DFT results

Within PBEsol, Pb3HfNb2O9 (Cmmm, No. 65) (-3% biaxial strain in the (001) plane, other dimensions held) is found to have a mean NN distance of 2.133 angstrom, a shortest center-to-vertex distance in the Pb coordination polyhedron of 2.740 angstrom and a longest Pb bond length in the first coordination shell of 2.846 angstrom.

zinc blende BP (F-43m, No. 216) (-3% uniaxial strain along [110]) was studied in PBE+D3(BJ), where its lowest zone-center optical phonon frequency (negative if imaginary) equals 837.8 cm-1.